DFT results

YSeF (P63/mmc), (11-20) surface, 3.9 Å film by HSE06 => mean distance to the nearest neighbour 2.420 Å, distance between the film's outermost nuclei 2.658 Å, shortest distance between two atoms 2.172 Å
Ta5W4Cu (P4/mmm), (110) surface, 4.5 Å film by r²SCAN => mean distance to the nearest neighbour 2.617 Å, distance between the film's outermost nuclei 2.238 Å, shortest distance between two atoms 2.553 Å
CsK₂Cl₃(010) surface (Immm), 9.8 Å thick by HSE06 => mean distance to the nearest neighbour 3.223 Å, distance between the film's outermost nuclei 6.838 Å, shortest distance between two atoms 3.167 Å
PrAgSb2 (P4/nmm), (100) surface, 4.3 Å film by PBEsol => mean distance to the nearest neighbour 2.855 Å, distance between the film's outermost nuclei 3.089 Å, shortest distance between two atoms 2.705 Å
Co₃Ni₂(11-20) surface (R-3m), 7.3 Å thick by PBEsol => mean distance to the nearest neighbour 2.352 Å, distance between the film's outermost nuclei 5.941 Å, shortest distance between two atoms 2.334 Å
RuRhPtAl₃(010) surface (Amm2), 8.3 Å thick by r²SCAN => mean distance to the nearest neighbour 2.554 Å, distance between the film's outermost nuclei 6.364 Å, shortest distance between two atoms 2.515 Å
Y₂IrSi(010) surface (Amm2), 6.2 Å thick by r²SCAN => mean distance to the nearest neighbour 2.642 Å, distance between the film's outermost nuclei 4.439 Å, shortest distance between two atoms 2.313 Å
Na₄LiI₅(100) surface (Immm), 6.7 Å thick by HSE06 => mean distance to the nearest neighbour 3.081 Å, distance between the film's outermost nuclei 4.628 Å, shortest distance between two atoms 2.763 Å
LaScNi₂Ga₂(10-10) surface (P-3m1), 11.0 Å thick by r²SCAN => mean distance to the nearest neighbour 2.568 Å, distance between the film's outermost nuclei 9.868 Å, shortest distance between two atoms 2.324 Å
KNaZnSe₂(001) surface (C2/c), 5.4 Å thick by HSE06 => mean distance to the nearest neighbour 2.639 Å, distance between the film's outermost nuclei 3.632 Å, shortest distance between two atoms 2.296 Å
Ba₂Sr₄Bi₃O₂(101) surface (I4/mmm), 9.9 Å thick by r²SCAN => mean distance to the nearest neighbour 2.782 Å, distance between the film's outermost nuclei 9.072 Å, shortest distance between two atoms 2.462 Å
IrCu3 (P4/nmm), (100) surface, 6.7 Å film by r²SCAN => mean distance to the nearest neighbour 2.476 Å, distance between the film's outermost nuclei 5.878 Å, shortest distance between two atoms 2.394 Å
Zr₃TiTe₈ (R-3m), two-dimensional crystal, 3 layers thick by r²SCAN+D3(BJ) => mean distance to the nearest neighbour 2.843 Å, height between the outermost atoms 17.49 Å, mean spacing of the layers 6.947 Å
GeSi₃C(11-20) surface (R-3m), 3.6 Å thick by r²SCAN => mean distance to the nearest neighbour 2.008 Å, distance between the film's outermost nuclei 2.905 Å, shortest distance between two atoms 1.412 Å
RuCo₅Ni(11-20) surface (R3m), 6.3 Å thick by r²SCAN => mean distance to the nearest neighbour 2.368 Å, distance between the film's outermost nuclei 5.095 Å, shortest distance between two atoms 2.302 Å
In₄AlN₅(100) surface (I-4m2), 5.1 Å thick by HSE06 => mean distance to the nearest neighbour 2.015 Å, distance between the film's outermost nuclei 3.603 Å, shortest distance between two atoms 1.851 Å
Pt₆Zn₈Al(0001) surface (R-3), 10.3 Å thick by r²SCAN => mean distance to the nearest neighbour 2.540 Å, distance between the film's outermost nuclei 8.711 Å, shortest distance between two atoms 2.506 Å
PdZn5 (P-62m), (10-10) surface, 16.3 Å film by r²SCAN => mean distance to the nearest neighbour 2.627 Å, distance between the film's outermost nuclei 14.75 Å, shortest distance between two atoms 2.571 Å
SrCaGa₂(010) surface (Amm2), 8.5 Å thick by PBEsol => mean distance to the nearest neighbour 2.863 Å, distance between the film's outermost nuclei 6.499 Å, shortest distance between two atoms 2.570 Å
Sn₂MnTe₄(100) surface (C2/m), 13.5 Å thick by PBEsol => mean distance to the nearest neighbour 2.801 Å, distance between the film's outermost nuclei 12.10 Å, shortest distance between two atoms 2.668 Å
MnFeAl(100) surface (P4/nmm), 7.0 Å thick by PBEsol => mean distance to the nearest neighbour 2.385 Å, distance between the film's outermost nuclei 5.708 Å, shortest distance between two atoms 2.319 Å
Ca₄AuSnN₂(110) surface (Amm2), 5.7 Å thick by r²SCAN => mean distance to the nearest neighbour 2.363 Å, distance between the film's outermost nuclei 6.270 Å, shortest distance between two atoms 2.125 Å
ZrNi₂Sn(110) surface (Fm-3m), 4.4 Å thick by r²SCAN => mean distance to the nearest neighbour 2.555 Å, distance between the film's outermost nuclei 2.505 Å, shortest distance between two atoms 2.530 Å
V3W2Mo3 (Immm), (010) surface, 6.5 Å film by r²SCAN => mean distance to the nearest neighbour 2.627 Å, distance between the film's outermost nuclei 4.341 Å, shortest distance between two atoms 2.583 Å
Pt₅Ag(010) surface (Cmmm), 11.8 Å thick by r²SCAN => mean distance to the nearest neighbour 2.766 Å, distance between the film's outermost nuclei 9.891 Å, shortest distance between two atoms 2.753 Å
MgY₂Se₃, (001) surface slab, film thickness ~9 Å, plane indexed on the ordered lattice, Lu replacing the outermost Y atoms by PBEsol => mean distance to the nearest neighbour 2.733 Å, height between the outermost atoms 5.903 Å, distance from a replaced site to the nearest atom of the rest of the film 2.662 Å
IrCo₂Ni₂Al₅(110) surface (P4mm), 8.2 Å thick by r²SCAN => mean distance to the nearest neighbour 2.444 Å, distance between the film's outermost nuclei 6.456 Å, shortest distance between two atoms 2.373 Å
CuIn₂PSe₂(100) surface (I-4m2), 10.3 Å thick by r²SCAN => mean distance to the nearest neighbour 2.466 Å, distance between the film's outermost nuclei 8.774 Å, shortest distance between two atoms 2.344 Å
Sn₅SSe₄(100) surface (I4/mmm), 8.4 Å thick by PBEsol => mean distance to the nearest neighbour 2.733 Å, distance between the film's outermost nuclei 7.844 Å, shortest distance between two atoms 2.636 Å
vanadium sesquioxide(100) surface (C2/m), 14.9 Å thick by r²SCAN => mean distance to the nearest neighbour 1.910 Å, distance between the film's outermost nuclei 14.19 Å, shortest distance between two atoms 1.772 Å
YTi₂Rh₃(110) surface (P4/mmm), 8.7 Å thick by r²SCAN => mean distance to the nearest neighbour 2.619 Å, distance between the film's outermost nuclei 7.478 Å, shortest distance between two atoms 2.472 Å
CsK₂Br₃(010) surface (Immm), 3.4 Å thick by HSE06 => mean distance to the nearest neighbour 3.395 Å, distance between the film's outermost nuclei 0.000 Å, shortest distance between two atoms 3.345 Å